Relaxed structures from a DFT study of interstitial Ta in Ge4SeS3 (P-1)

They can include metastable forms and reference structures, such as a clean host or a free molecule. Learned potentials proposed many of the starting structures, and made any amorphous part.

A periodic cell (Ge32S24Se8Ta, charge +4, atomic moments summing to 0.7 μB), relaxed in r2SCAN+rVV10 with forces of up to 0.10 eV/Å left:
65
Lattice="2.3529 -11.3034 -0.0003 -11.5463 -0.0593 -0.0006 -3.515 2.8268 -10.6645" pbc="T T T"
Ge -1.271 -7.286 -9.81
Ge -10.335 -4.604 -9.457
Ge -6.858 -7.439 -9.392
Ge -4.542 -4.673 -9.363
Ge -13.701 -1.763 -9.403
Ge -8.063 -1.721 -9.407
Ge -11.454 1.004 -9.317
Ge -5.733 1.123 -9.306
S -12.738 -4.976 -9.223
S -3.559 -7.743 -9.093
S -6.936 -5.002 -9.055
S -10.45 -2.207 -9.085
S -8.104 0.673 -9.053
S -9.222 -7.889 -8.978
S -4.534 -2.22 -8.961
S -13.85 0.62 -9.04
Se -0.538 -7.798 -6.983
S -4.028 -4.964 -7.006
S -5.206 0.717 -6.968
Se -6.338 -7.808 -6.868
S -9.741 -5.042 -6.934
Se -7.574 -2.113 -6.934
Se -1.754 -2.129 -6.924
S -10.888 0.548 -6.926
Ge -1.667 -4.629 -6.804
Ge -10.82 -1.815 -6.756
Ge -3.883 -7.336 -6.747
Ge -7.287 -4.625 -6.678
Ge -8.498 0.947 -6.65
Ge -2.807 0.95 -6.675
Ge -9.562 -7.495 -6.605
Ge -5.134 -1.634 -6.524
Ge -1.71 -7.203 -4.856
Ge -10.597 -3.958 -4.882
Ge -9.773 -9.644 -3.971
Ge -4.166 -9.529 -3.987
Ge -7.585 -6.854 -3.967
Ge -5.403 -3.924 -4.007
Ge -8.844 -1.084 -3.969
Ge -3.046 -1.014 -3.973
S -2.976 -3.479 -3.909
S -1.727 -9.295 -3.843
S -8.599 -3.517 -3.807
Se -12.072 -0.871 -3.791
Se -10.791 -6.536 -3.75
Se -5.09 -6.403 -3.743
Se -6.348 -0.725 -3.733
S -7.43 -9.255 -3.645
Ta -1.202 -4.932 -3.323
S -4.543 -9.176 -1.592
S -7.942 -6.395 -1.568
S -0.17 -3.621 -1.566
S -5.748 -3.532 -1.632
S -9.234 -0.774 -1.588
S -3.451 -0.668 -1.59
S 1.251 -9.249 -1.531
S -2.279 -6.107 -1.536
Ge -1.207 -9.542 -1.371
Ge -6.916 -9.651 -1.303
Ge -4.695 -6.757 -1.27
Ge -8.14 -3.968 -1.343
Ge -11.622 -1.183 -1.325
Ge -5.83 -1.116 -1.239
Ge -10.269 -6.88 -1.071
Ge -2.148 -4.086 -0.213

A periodic cell (Ge32S24Se8Ta, charge -2, atomic moments summing to 0.6 μB), relaxed in r2SCAN+rVV10 with forces of up to 0.10 eV/Å left:
65
Lattice="2.3529 -11.3034 -0.0003 -11.5463 -0.0593 -0.0006 -3.515 2.8268 -10.6645" pbc="T T T"
Ge -11.079 1.007 -9.761
Ge -7.991 -1.764 -9.608
Ge -1.079 -7.374 -9.458
Ge -2.465 -1.75 -9.548
Ge -6.747 -7.447 -9.363
Ge -4.616 -4.591 -9.356
Ge -10.33 -4.526 -9.356
S -10.419 -2.066 -9.37
Ge -5.652 1.045 -9.411
S -9.108 -7.965 -9.201
S -8.01 0.597 -9.246
S -3.452 -7.835 -9.108
S -12.719 -5.003 -9.094
S -6.988 -5.025 -9.09
S -4.822 -2.177 -9.122
S -13.71 0.488 -8.898
Ta -11.524 -0.573 -7.731
Se -0.527 -7.785 -6.956
S -4.011 -5.007 -7.029
S -9.954 -4.613 -7.014
Se -7.58 -2.152 -7.036
Se -1.89 -2.158 -7.025
S -5.324 0.689 -7.036
Se -6.332 -7.909 -6.943
Ge -9.486 -7.605 -6.866
Ge -9.08 0.448 -6.885
Ge -3.905 -7.436 -6.738
Ge -7.562 -4.704 -6.728
Ge -1.627 -4.654 -6.72
Ge -5.092 -1.694 -6.73
Ge -2.947 1.028 -6.581
S -11.453 1.334 -6.34
Ge -10.42 -2.188 -6.041
Ge -4.149 -9.519 -4.002
Ge -7.672 -6.798 -3.963
Ge -1.82 -6.795 -4.006
Ge -11.057 -3.881 -3.962
Ge -5.297 -3.848 -4.032
Ge -8.859 -1.149 -4.019
Ge -9.887 -9.559 -3.867
Ge -3.095 -1.078 -3.932
Se -10.848 -6.521 -3.801
Se -5.15 -6.374 -3.774
Se -6.36 -0.735 -3.768
S -2.922 -3.493 -3.699
Se -12.117 -0.803 -3.724
S -7.504 -9.183 -3.556
S -1.756 -9.181 -3.643
S -8.709 -3.52 -3.595
S -5.785 -3.518 -1.664
S -4.596 -9.188 -1.616
S -8.054 -6.384 -1.596
S -2.253 -6.321 -1.625
S -9.284 -0.666 -1.646
S -3.345 -0.705 -1.581
S -0.001 -3.462 -1.475
S 1.191 -9.167 -1.406
Ge -10.432 -6.798 -1.288
Ge -4.627 -6.771 -1.291
Ge -2.4 -3.898 -1.321
Ge -6.989 -9.551 -1.232
Ge -1.192 -9.615 -1.234
Ge -8.151 -3.931 -1.225
Ge -11.648 -1.097 -1.222
Ge -5.851 -1.137 -1.18

A periodic cell (Ge32S24Se8Ta, charge -2, atomic moments summing to 0.6 μB), relaxed in r2SCAN+rVV10 with forces of up to 0.12 eV/Å left:
65
Lattice="2.3529 -11.3034 -0.0003 -11.5463 -0.0593 -0.0006 -3.515 2.8268 -10.6645" pbc="T T T"
Ge -12.621 -7.326 -9.686
Ge -13.727 -1.801 -9.458
Ge -6.825 -7.477 -9.398
Ge -4.415 -4.702 -9.434
Ge -10.221 -4.594 -9.379
Ge -7.966 -1.724 -9.439
Ge -5.797 1.135 -9.35
S -3.468 -7.74 -9.188
S -12.644 -4.959 -9.176
Ge -11.651 0.996 -9.234
S -6.818 -5.045 -9.101
S -4.497 -2.314 -9.111
S -10.316 -2.187 -9.071
S -8.198 0.661 -9.091
S -9.215 -7.843 -9.043
S -14.061 0.545 -8.908
Se -0.507 -7.652 -7.153
S -3.874 -5.052 -7.011
S -9.662 -4.986 -7.009
Se -1.647 -2.246 -6.967
Se -7.321 -2.107 -6.964
Se -6.253 -7.828 -6.868
Ge -3.804 -7.36 -6.862
S -11.098 0.659 -6.946
S -5.746 1.042 -6.884
Ge -9.577 -7.393 -6.676
Ge -1.447 -4.823 -6.68
Ge -7.278 -4.611 -6.726
Ge -4.687 -2.081 -6.738
Ge -10.752 -1.704 -6.691
Ge -3.492 0.192 -6.622
Ge -8.507 0.927 -6.607
Ta -2.012 -8.784 -5.45
Ge -4.429 -9.414 -4.238
Ge -2.021 -6.462 -4.14
Ge -9.966 -9.507 -3.964
Ge -11.088 -3.903 -3.989
Ge -5.312 -3.758 -3.975
Ge -7.743 -6.756 -3.928
Ge -8.817 -1.087 -3.942
Se -11.003 -6.406 -3.771
Se -5.23 -6.321 -3.765
Ge -3.18 -0.959 -3.844
Se -12.181 -0.73 -3.757
S -8.712 -3.498 -3.684
Se -6.354 -0.665 -3.732
S -7.581 -9.141 -3.604
S -2.967 -3.476 -3.623
S -1.286 -9.783 -3.524
S -4.557 -9.153 -1.787
S -2.321 -6.38 -1.728
S -8.119 -6.304 -1.585
S -5.811 -3.511 -1.58
S -0.036 -3.486 -1.622
S -9.265 -0.691 -1.561
S 1.178 -9.129 -1.523
S -3.48 -0.757 -1.38
Ge -6.942 -9.564 -1.318
Ge -10.494 -6.764 -1.259
Ge -4.658 -6.784 -1.314
Ge -8.207 -3.868 -1.323
Ge -2.45 -3.945 -1.345
Ge -11.659 -1.125 -1.28
Ge -1.231 -9.584 -1.168
Ge -5.884 -1.098 -1.214

A periodic cell (Ge32S24Se8Ta, charge +3, atomic moments summing to 1.3 μB), relaxed in r2SCAN+rVV10:
65
Lattice="2.3529 -11.3034 -0.0003 -11.5463 -0.0593 -0.0006 -3.515 2.8268 -10.6645" pbc="T T T"
Ge -12.696 -7.424 -9.956
Ge -4.696 -4.477 -9.498
Ge -6.835 -7.456 -9.384
Ge -10.284 -4.626 -9.362
Ge -8.061 -1.765 -9.421
Ge -2.259 -1.784 -9.368
Ge -11.478 0.988 -9.348
Ge -5.702 1.04 -9.332
S -3.488 -7.721 -9.151
S -12.777 -5.031 -9.23
S -9.212 -7.888 -9.076
S -7.025 -5.019 -9.133
S -10.43 -2.223 -9.111
S -4.682 -2.085 -9.144
S -13.87 0.57 -9.059
S -8.089 0.648 -9.088
Ta -2.752 -5.975 -7.667
Se -0.707 -7.661 -7.203
S -9.876 -5.005 -7.021
S -10.929 0.573 -7.009
S -5.244 0.729 -6.995
S -4.443 -4.684 -6.875
Se -7.545 -2.162 -6.947
Se -6.457 -7.871 -6.834
Se -1.73 -2.049 -6.805
Ge -9.747 -7.39 -6.739
Ge -7.474 -4.684 -6.726
Ge -10.755 -1.806 -6.727
Ge -5.049 -1.705 -6.743
Ge -8.577 0.921 -6.7
Ge -2.895 1.123 -6.723
Ge -4.248 -7.474 -5.721
Ge -1.64 -4.272 -5.672
Ge -9.849 -9.603 -4.044
Ge -7.791 -6.821 -3.976
Ge -11.063 -3.997 -3.952
Ge -5.461 -3.757 -4.014
Ge -8.91 -1.124 -4.009
Ge -3.1 -0.985 -3.99
Ge -4.042 -9.547 -3.929
Ge -1.877 -6.791 -3.832
Se -12.12 -0.809 -3.763
Se -6.376 -0.727 -3.78
S -7.494 -9.218 -3.693
Se -10.936 -6.482 -3.719
Se -5.265 -6.301 -3.707
S -8.719 -3.549 -3.715
S -3.027 -3.46 -3.731
S -1.705 -9.178 -3.65
S -0.045 -3.535 -1.653
S -4.582 -9.18 -1.629
S 1.18 -9.193 -1.614
S -8.054 -6.381 -1.596
S -5.82 -3.515 -1.643
S -9.242 -0.735 -1.626
S -3.472 -0.693 -1.602
S -2.309 -6.33 -1.504
Ge -6.987 -9.62 -1.363
Ge -1.209 -9.606 -1.269
Ge -8.219 -3.942 -1.317
Ge -2.408 -3.902 -1.277
Ge -11.611 -1.176 -1.309
Ge -10.402 -6.838 -1.182
Ge -5.859 -1.099 -1.242
Ge -4.665 -6.802 -1.13

A periodic cell (Ge32S24Se8Ta, charge -1, atomic moments summing to 1.2 μB), relaxed in r2SCAN+rVV10:
65
Lattice="2.3529 -11.3034 -0.0003 -11.5463 -0.0593 -0.0006 -3.515 2.8268 -10.6645" pbc="T T T"
Ge -12.663 -7.45 -9.698
Ge -4.635 -4.476 -9.562
Ge -10.345 -4.619 -9.387
Ge -8.054 -1.752 -9.403
Ge -2.297 -1.766 -9.367
Ge -11.518 1.019 -9.352
Ge -6.815 -7.46 -9.336
S -12.799 -5.066 -9.344
Ge -5.723 1.193 -9.251
S -6.978 -5.028 -9.155
S -4.706 -2.074 -9.184
S -9.238 -7.867 -9.096
S -3.44 -7.579 -9.123
S -10.448 -2.2 -9.114
S -13.908 0.603 -9.061
S -8.105 0.668 -9.035
Ta -3.014 -5.579 -7.647
Se -0.721 -7.621 -7.071
S -9.941 -4.988 -7.073
S -10.988 0.604 -7.012
S -5.286 0.804 -6.962
Se -7.552 -2.187 -6.914
Se -1.791 -2.18 -6.864
Se -6.322 -7.828 -6.846
Ge -7.392 -4.731 -6.776
Ge -5.024 -1.802 -6.766
Ge -9.743 -7.353 -6.746
Ge -10.851 -1.809 -6.732
Ge -8.621 0.982 -6.652
Ge -2.928 1.118 -6.709
S -4.75 -4.403 -6.636
Ge -3.852 -7.292 -5.763
Ge -1.699 -4.588 -5.588
Ge -9.912 -9.595 -4.059
Ge -4.103 -9.54 -4.108
Ge -11.035 -3.974 -4.092
Ge -7.78 -6.818 -4.011
Ge -8.721 -1.308 -3.996
Ge -3.121 -1.015 -3.975
Ge -1.824 -6.847 -3.902
Ge -5.561 -3.714 -3.939
Se -5.256 -6.287 -3.756
Se -12.128 -0.814 -3.796
S -7.547 -9.231 -3.723
S -1.712 -9.233 -3.657
Se -10.874 -6.492 -3.723
S -3.072 -3.472 -3.72
Se -6.233 -0.837 -3.717
S -8.474 -3.684 -3.633
S -4.605 -9.169 -1.681
S 1.166 -9.226 -1.658
S -0.07 -3.559 -1.716
S -8.003 -6.449 -1.589
S -2.355 -6.319 -1.636
S -9.219 -0.774 -1.641
S -3.443 -0.716 -1.556
S -5.745 -3.571 -1.468
Ge -6.985 -9.642 -1.382
Ge -2.448 -3.887 -1.385
Ge -1.218 -9.599 -1.273
Ge -4.725 -6.807 -1.265
Ge -8.146 -4.004 -1.27
Ge -11.602 -1.212 -1.325
Ge -10.366 -6.897 -1.151
Ge -5.826 -1.15 -1.202

A periodic cell (Ge72S54Se18Ta, charge -1, atomic moments summing to 1.2 μB), relaxed in r2SCAN+rVV10:
145
Lattice="6.8548 8.5378 -10.6638 6.9353 8.5062 10.6651 10.3842 -8.4173 -10.6642" pbc="T T T"
Ge 14.538 1.248 -17.374
Ge 16.446 1.847 -14.657
Ge 18.743 4.863 -14.667
Ge 14.268 -0.922 -14.647
Ge 13.097 4.773 -14.605
Se 13.227 2.244 -14.398
Se 18.978 2.332 -14.373
S 21.139 5.154 -14.363
S 16.641 -0.544 -14.328
S 15.467 5.12 -14.303
S 11.445 -3.365 -12.309
S 13.765 -0.569 -12.292
S 16.11 2.276 -12.274
S 10.381 2.251 -12.191
S 12.688 5.07 -12.218
S 18.377 5.093 -12.188
Ge 11.367 -0.952 -11.997
Ge 13.735 1.841 -11.918
Ge 10.281 4.698 -11.949
Ge 15.987 4.696 -11.943
Ge 12.582 7.476 -11.91
Ge 18.319 7.49 -11.891
Ge 12.786 -4.423 -9.617
Ge 9.327 -1.679 -9.432
Ge 15.125 -1.682 -9.36
Ge 11.653 1.235 -9.372
Ge 8.141 4.024 -9.428
Ge 19.679 4.05 -9.417
Ge 13.891 4.081 -9.423
Ge 10.584 -7.35 -9.34
Ge 17.422 1.173 -9.328
Ge 10.437 6.919 -9.305
Ge 16.212 6.863 -9.337
Ge 22.04 6.859 -9.324
S 10.438 -4.921 -9.16
S 12.727 -2.038 -9.19
S 10.39 9.424 -9.159
S 9.259 0.753 -9.086
S 17.313 3.602 -9.085
S 11.515 3.683 -9.108
S 19.64 6.462 -9.061
S 16.084 9.277 -9.058
S 21.973 9.268 -9.056
S 15.052 0.749 -9.042
S 8.063 6.444 -9.042
S 13.826 6.491 -9.043
S 7.466 -4.925 -7.045
Se 9.822 -2.075 -6.952
S 6.401 0.693 -7.005
S 12.121 0.837 -7.05
S 5.202 6.35 -6.977
S 16.764 6.417 -7
S 10.938 6.463 -6.961
Se 13.068 9.442 -7.037
Se 8.634 3.592 -6.949
Se 14.39 3.66 -6.938
Se 18.973 9.299 -6.943
Ge 10.033 -4.614 -6.805
Ge 12.34 -1.702 -6.807
Se 7.513 9.223 -6.83
Ge 6.553 -1.728 -6.735
Ge 8.781 1.065 -6.722
Ge 14.468 1.13 -6.688
Ge 5.358 3.947 -6.71
Ge 11.14 4.015 -6.728
Ge 16.898 4.014 -6.721
Ge 7.571 6.727 -6.664
Ge 19.13 6.788 -6.701
Ge 13.279 6.895 -6.685
Ge 15.595 9.731 -6.704
S 12.642 -4.34 -6.589
Ge 9.916 9.683 -5.775
Ge 12.101 12.457 -5.607
Ge 14.291 13.19 -4.06
Ge 8.501 -1.031 -3.956
Ge 14.225 -0.903 -3.987
Ge 5.076 1.847 -4.01
Ge 10.818 1.895 -3.955
Ge 16.618 1.937 -3.983
Ge 7.345 4.612 -3.955
Ge 18.843 4.695 -4
Ge 9.7 7.482 -4.033
Ge 15.419 7.587 -3.959
Ge 13.026 4.67 -3.926
Ge 17.648 10.393 -3.91
Se 15.551 5.054 -3.752
Ge 11.985 10.221 -3.831
Se 5.236 -0.664 -3.726
Se 11.004 -0.653 -3.73
S 7.436 2.21 -3.663
S 13.187 2.263 -3.663
S 18.979 2.302 -3.656
Se 9.875 4.873 -3.744
Se 4.026 4.979 -3.718
S 17.784 7.98 -3.678
Se 14.473 10.662 -3.676
S 12.076 7.822 -3.614
S 16.816 13.542 -3.612
S 13.705 13.531 -1.674
S 2.282 -0.659 -1.567
S 8.087 -0.615 -1.577
S 13.846 -0.615 -1.595
S 4.567 2.164 -1.644
S 10.345 2.163 -1.572
S 16.114 2.239 -1.62
S 6.91 5.037 -1.591
S 9.18 7.876 -1.604
S 14.954 7.874 -1.576
S 12.668 5.009 -1.541
S 11.501 10.7 -1.54
Ge 2.185 1.782 -1.281
Ge 7.963 1.795 -1.307
Ge 13.741 1.811 -1.302
Ge 16.028 4.673 -1.273
Ge 6.788 7.459 -1.305
Ge 11.373 13.135 -1.297
Ge 13.692 15.959 -1.267
Ge 4.524 4.563 -1.198
Ge 10.276 4.581 -1.245
Ge 12.571 7.418 -1.24
Ge 9.127 10.228 -1.184
Ge 14.954 10.297 -1.167
Ge 5.852 1.168 0.967
Ge 11.602 1.168 1.249
Ge 13.926 3.942 1.315
Ge 8.165 3.963 1.332
Ge 10.463 6.808 1.252
Ge 12.822 9.624 1.317
S 5.712 3.525 1.405
S 11.502 3.578 1.596
S 8.081 6.382 1.582
S 13.881 6.391 1.561
S 10.421 9.227 1.611
S 12.707 12.054 1.582
Ta 3.91 2.856 3.043
S 8.651 3.582 3.684
Se 10.971 6.415 3.739
S 7.551 9.182 3.678
Se 9.783 12.067 3.739
Se 5.21 6.317 3.821
Ge 11.073 3.89 3.967
Ge 7.685 6.761 3.961
Ge 9.914 9.541 3.983
Ge 9.678 7.37 6.737
Se 6.366 7.816 6.918

A periodic cell (Ge32S24Se8Ta, atomic moments summing to 0.6 μB), relaxed in r2SCAN+rVV10 with forces of up to 0.10 eV/Å left:
65
Lattice="2.3529 -11.3034 -0.0003 -11.5463 -0.0593 -0.0006 -3.515 2.8268 -10.6645" pbc="T T T"
Ge -12.702 -7.425 -9.84
Ge -4.757 -4.423 -9.5
Ge -10.335 -4.615 -9.395
Ge -8.038 -1.758 -9.389
Ge -6.841 -7.452 -9.335
S -12.796 -5.059 -9.321
Ge -2.287 -1.765 -9.344
Ge -11.511 1.014 -9.347
Ge -5.707 1.133 -9.301
S -3.455 -7.662 -9.19
S -9.251 -7.869 -9.087
S -7.073 -5.008 -9.125
S -10.43 -2.201 -9.109
S -4.721 -2.015 -9.149
S -8.09 0.659 -9.051
S -13.897 0.599 -9.046
Ta -2.909 -5.771 -7.623
Se -0.748 -7.603 -7.108
S -9.924 -4.993 -7.04
S -10.968 0.614 -7.009
S -5.264 0.792 -6.965
S -4.609 -4.496 -6.898
Se -7.553 -2.164 -6.896
Se -6.326 -7.82 -6.849
Se -1.758 -2.14 -6.826
Ge -9.753 -7.374 -6.741
Ge -7.489 -4.708 -6.725
Ge -10.82 -1.788 -6.724
Ge -5.046 -1.686 -6.73
Ge -8.607 0.995 -6.663
Ge -2.908 1.155 -6.694
Ge -3.841 -7.371 -5.721
Ge -1.653 -4.523 -5.625
Ge -9.892 -9.602 -4.052
Ge -4.126 -9.558 -4.072
Ge -11.03 -3.958 -4.064
Ge -7.77 -6.824 -4.014
Ge -8.74 -1.281 -3.984
Ge -3.108 -1.031 -3.982
Ge -1.827 -6.85 -3.86
Ge -5.59 -3.707 -3.931
Se -5.248 -6.286 -3.765
Se -12.119 -0.82 -3.788
S -7.53 -9.229 -3.724
Se -10.876 -6.49 -3.735
S -3.082 -3.482 -3.729
Se -6.243 -0.848 -3.707
S -1.725 -9.237 -3.648
S -8.493 -3.664 -3.63
S -4.608 -9.165 -1.657
S 1.173 -9.216 -1.651
S -0.072 -3.56 -1.701
S -8.022 -6.443 -1.595
S -2.347 -6.332 -1.566
S -9.219 -0.769 -1.628
S -3.442 -0.718 -1.569
S -5.748 -3.575 -1.527
Ge -6.982 -9.638 -1.384
Ge -2.448 -3.891 -1.371
Ge -1.219 -9.62 -1.283
Ge -4.73 -6.797 -1.258
Ge -8.159 -4.003 -1.27
Ge -11.599 -1.212 -1.327
Ge -10.377 -6.866 -1.184
Ge -5.823 -1.148 -1.205

A periodic cell (Ge72S54Se18Ta, atomic moments summing to 0.6 μB), relaxed in r2SCAN+rVV10:
145
Lattice="6.8548 8.5378 -10.6638 6.9353 8.5062 10.6651 10.3842 -8.4173 -10.6642" pbc="T T T"
Ge 17.414 1.174 -19.988
Ge 14.54 1.174 -17.366
Ge 16.444 1.827 -14.658
Ge 14.278 -0.941 -14.639
Ge 13.08 4.742 -14.614
Ge 18.705 4.909 -14.632
Se 13.218 2.217 -14.39
Se 18.967 2.354 -14.396
S 21.123 5.155 -14.391
S 16.65 -0.557 -14.322
S 15.464 5.1 -14.316
S 13.779 -0.594 -12.277
S 16.107 2.264 -12.277
S 18.361 5.09 -12.261
S 11.48 -3.408 -12.231
S 10.374 2.224 -12.184
S 12.698 5.037 -12.223
Ge 11.386 -0.976 -11.966
Ge 15.955 4.684 -11.962
Ge 13.735 1.815 -11.913
Ge 10.286 4.666 -11.949
Ge 12.59 7.44 -11.93
Ge 18.321 7.502 -11.898
Ge 12.636 -4.339 -9.511
Ge 9.311 -1.673 -9.42
Ge 11.644 1.22 -9.373
Ge 8.132 4.012 -9.431
Ge 19.693 4.02 -9.384
Ge 13.893 4.066 -9.4
Ge 15.108 -1.685 -9.341
Ge 17.432 1.169 -9.329
Ge 22.023 6.831 -9.329
Ge 10.443 6.87 -9.34
Ge 16.2 6.863 -9.332
S 10.374 9.363 -9.218
S 10.322 -4.914 -9.126
S 12.682 -1.952 -9.143
S 9.257 0.751 -9.07
S 17.32 3.595 -9.083
S 11.52 3.654 -9.087
S 8.061 6.43 -9.062
S 19.627 6.437 -9.063
S 21.953 9.243 -9.052
S 16.078 9.277 -9.055
S 15.061 0.744 -9.03
S 13.814 6.479 -9.04
Se 13.043 9.435 -7.076
S 7.479 -4.96 -7.025
S 6.397 0.69 -7
S 12.139 0.83 -7.017
S 5.198 6.331 -6.984
S 16.749 6.417 -6.995
S 10.921 6.463 -6.972
S 12.756 -4.44 -6.898
Se 9.797 -2.067 -6.93
Se 8.621 3.589 -6.945
Se 14.391 3.66 -6.916
Se 18.968 9.282 -6.934
Ge 12.302 -1.593 -6.75
Se 7.51 9.211 -6.827
Ge 9.873 -4.61 -6.745
Ge 6.536 -1.723 -6.721
Ge 8.771 1.064 -6.705
Ge 14.51 1.135 -6.671
Ge 5.364 3.931 -6.71
Ge 11.118 4.022 -6.711
Ge 16.899 4.019 -6.718
Ge 7.569 6.717 -6.68
Ge 19.116 6.768 -6.701
Ge 13.252 6.897 -6.686
Ge 15.564 9.745 -6.701
Ge 9.941 9.631 -5.715
Ge 12.157 12.495 -5.642
Ge 8.497 -1.041 -3.965
Ge 14.229 -0.909 -3.982
Ge 5.097 1.824 -4.009
Ge 16.626 1.921 -3.974
Ge 7.369 4.59 -3.962
Ge 9.691 7.456 -4.011
Ge 14.299 13.193 -4.047
Ge 10.817 1.916 -3.945
Ge 13.046 4.666 -3.904
Ge 18.858 4.667 -3.943
Ge 15.427 7.567 -3.941
Ge 17.642 10.345 -3.899
Ge 11.974 10.203 -3.82
Se 5.244 -0.689 -3.74
Se 11.005 -0.648 -3.73
S 7.456 2.186 -3.672
S 13.191 2.26 -3.654
S 18.994 2.27 -3.653
Se 9.897 4.841 -3.736
Se 4.046 4.957 -3.728
Se 15.57 5.042 -3.729
S 17.796 7.935 -3.651
Se 14.459 10.656 -3.685
S 12.073 7.806 -3.6
S 16.827 13.518 -3.609
S 13.693 13.521 -1.671
S 2.284 -0.678 -1.577
S 8.095 -0.639 -1.585
S 13.843 -0.615 -1.591
S 10.361 2.145 -1.555
S 4.59 2.15 -1.638
S 16.111 2.223 -1.612
S 6.921 5.029 -1.59
S 9.171 7.885 -1.605
S 14.951 7.87 -1.562
S 12.677 4.999 -1.518
S 11.49 10.695 -1.534
Ge 2.191 1.735 -1.29
Ge 7.983 1.772 -1.322
Ge 13.74 1.81 -1.298
Ge 6.788 7.456 -1.299
Ge 11.36 13.13 -1.317
Ge 13.689 15.944 -1.256
Ge 4.559 4.574 -1.224
Ge 10.288 4.566 -1.233
Ge 16.039 4.646 -1.248
Ge 12.571 7.414 -1.23
Ge 9.118 10.242 -1.202
Ge 14.938 10.294 -1.176
Ge 5.811 1.179 0.818
Ge 10.452 6.803 1.249
Ge 11.598 1.154 1.261
Ge 8.17 3.957 1.302
Ge 13.919 3.95 1.3
Ge 12.814 9.62 1.315
S 5.726 3.521 1.399
S 11.515 3.566 1.618
S 8.071 6.374 1.575
S 13.869 6.386 1.575
S 10.42 9.221 1.615
S 12.697 12.046 1.579
Ta 4.043 2.685 3.055
S 8.625 3.585 3.674
Se 10.955 6.413 3.742
S 7.559 9.178 3.679
Se 5.213 6.338 3.842
Se 9.788 12.051 3.757
Ge 11.036 3.892 3.983
Ge 7.691 6.765 3.959
Ge 9.922 9.526 3.987
Ge 9.683 7.346 6.726
Se 6.363 7.805 6.931

A periodic cell (Ge32S24Se8Ta, charge +2, atomic moments summing to 0.6 μB), relaxed in r2SCAN+rVV10:
65
Lattice="2.3529 -11.3034 -0.0003 -11.5463 -0.0593 -0.0006 -3.515 2.8268 -10.6645" pbc="T T T"
Ge -12.716 -7.436 -9.913
Ge -4.726 -4.467 -9.526
Ge -6.823 -7.468 -9.369
Ge -10.279 -4.616 -9.381
Ge -8.042 -1.772 -9.406
Ge -2.266 -1.786 -9.363
Ge -11.482 0.982 -9.338
Ge -5.687 1.042 -9.317
S -12.784 -5.018 -9.247
S -4.695 -2.078 -9.151
S -9.203 -7.893 -9.075
S -3.496 -7.726 -9.138
S -7.038 -5.028 -9.146
S -10.421 -2.222 -9.111
S -8.081 0.641 -9.064
S -13.873 0.575 -9.046
Ta -2.846 -5.863 -7.724
Se -0.738 -7.631 -7.2
S -9.896 -4.999 -7.03
S -10.945 0.569 -6.999
S -5.243 0.731 -6.981
S -4.537 -4.632 -6.901
Se -7.545 -2.176 -6.921
Se -6.415 -7.868 -6.823
Se -1.744 -2.17 -6.824
Ge -9.772 -7.385 -6.744
Ge -7.486 -4.701 -6.73
Ge -10.796 -1.832 -6.717
Ge -5.037 -1.722 -6.744
Ge -8.59 0.919 -6.675
Ge -2.893 1.14 -6.72
Ge -4.163 -7.431 -5.749
Ge -1.663 -4.482 -5.643
Ge -9.872 -9.602 -4.044
Ge -4.047 -9.54 -3.96
Ge -7.8 -6.817 -3.972
Ge -11.032 -3.931 -4.013
Ge -5.532 -3.714 -3.961
Ge -8.831 -1.213 -3.986
Ge -3.094 -1.004 -4.008
Ge -1.836 -6.757 -3.838
Se -12.12 -0.808 -3.783
S -7.512 -9.224 -3.703
S -1.706 -9.158 -3.654
Se -10.908 -6.459 -3.708
Se -5.272 -6.279 -3.735
S -3.065 -3.456 -3.732
Se -6.322 -0.738 -3.743
S -8.558 -3.601 -3.646
S -0.067 -3.524 -1.655
S -4.594 -9.164 -1.649
S 1.171 -9.183 -1.616
S -8.034 -6.411 -1.583
S -5.773 -3.523 -1.576
S -9.233 -0.752 -1.621
S -3.453 -0.681 -1.601
S -2.338 -6.289 -1.539
Ge -6.992 -9.633 -1.379
Ge -1.207 -9.591 -1.277
Ge -8.18 -3.957 -1.279
Ge -2.443 -3.84 -1.334
Ge -11.612 -1.187 -1.321
Ge -10.395 -6.82 -1.188
Ge -4.692 -6.784 -1.197
Ge -5.825 -1.1 -1.21
